{"compound": "ordered Sn0.5Si0.125Ge0.375", "space_group": "Cm", "system": "+1% uniaxial strain along [001], other dimensions held", "method": "SevenNet-0+D3(BJ) (machine-learned potential)", "remark": "without LO-TO splitting", "highest phonon wavenumber at q = 0 (without LO–TO splitting) [cm^-1]": 317}
{"compound": "ZrPtSe2Te2", "space_group": "P3m1", "system": "+0.75% uniaxial strain along [11-20]", "method": "rVV10", "remark": "without LO-TO splitting", "highest phonon wavenumber at q = 0 (without LO–TO splitting) [cm^-1]": 222}
{"compound": "PtCaBr6", "space_group": "R-3", "method": "DFT (r2SCAN)", "remark": "without LO-TO splitting", "highest phonon wavenumber at q = 0 (without LO–TO splitting) [cm^-1]": 219}
{"compound": "GaCuBe2S4", "space_group": "I-42m", "method": "DFT (PBEsol)", "remark": "without LO-TO splitting", "highest phonon wavenumber at q = 0 (without LO–TO splitting) [cm^-1]": 561}